First-principles data

Within DFT-HSE06, IrCoGe4 (P4/mmm) is found to have a DOS near E$_{F}$ (about ±0.2 eV) of 0.277 states/eV per atom.
Within DFT (LDA), the (100) face of monoclinic V$_{3}$Co$_{7}$ (No. 12) (film thickness 6.2 Å) (remark: doubtful) is found to have a DOS near E$_{F}$ (about ±0.2 eV) of 0.914 states/eV per atom, a spin polarization around the Fermi energy of -34.88 % and a largest local spin magnetic moment μ$_{spin}$ of 0.981 μ_B.
The (110) face of tetragonal Fe$_{6}$PtPdNi$_{2}$ (No. 99) (film thickness 7.5 Å) was studied in DFT-r2SCAN, where its DOS near E$_{F}$ (about ±0.2 eV) equals 0.665 states/eV per atom, its spin polarization around the Fermi energy equals -60.24 % and its largest local spin magnetic moment μ$_{spin}$ equals 3.370 μ_B.
Within vdW-DF2, the (001) face of monoclinic Y$_{5}$Fe$_{2}$ (No. 15) (film thickness 10.3 Å) is found to have a DOS near E$_{F}$ (about ±0.2 eV) of 1.043 states/eV per atom.
Within DFT-PBEsol, a (100) slab of YCu$_{2}$Si$_{2}$ (approximately 8 Å thick, with Au on the outermost Cu sites) is found to have a DOS near E$_{F}$ (about ±0.2 eV) of 0.465 states/eV per atom.
Within DFT-PBEsol, monoclinic SrCaAg (No. 12) is found to have a DOS near E$_{F}$ (about ±0.2 eV) of 0.710 states/eV per atom.
The (100) face of tetragonal YRuSn$_{3}$ (No. 107) (film thickness 9.3 Å) was studied in DFT (LDA) (remark: doubtful: the cells may differ in a second way, such as a distortion that only some of them made, so their differences needn't come from the stated change), where its DOS near E$_{F}$ (about ±0.2 eV) equals 0.579 states/eV per atom.
The (11$\bar{2}$0) face of hexagonal Hf$_{3}$N (No. 182) (film thickness 11.0 Å) was studied in DFT-PBEsol, where its DOS near E$_{F}$ (about ±0.2 eV) equals 0.937 states/eV per atom.
Within vdW-DF2, the (110) face of tetragonal Nb$_{3}$Au$_{2}$ (No. 139) (film thickness 7.2 Å) is found to have a DOS near E$_{F}$ (about ±0.2 eV) of 0.844 states/eV per atom.
The (110) surface of Ir3PtAl4 (P4/mmm) (10.3 Å film) was studied in DFT-r2SCAN, where its DOS near E$_{F}$ (about ±0.2 eV) equals 0.442 states/eV per atom.
Within GAM, the (110) face of tetragonal CrRu$_{5}$Al$_{4}$ (No. 123) (film thickness 8.4 Å) (remark: doubtful) is found to have a DOS near E$_{F}$ (about ±0.2 eV) of 0.987 states/eV per atom, a spin polarization around the Fermi energy of 21.86 % and a largest local spin magnetic moment μ$_{spin}$ of 2.852 μ_B.
Within DFT-PBEsol, the (101) surface of Ta2Ge (I4/mcm) (6.0 Å film) is found to have a DOS near E$_{F}$ (about ±0.2 eV) of 1.001 states/eV per atom.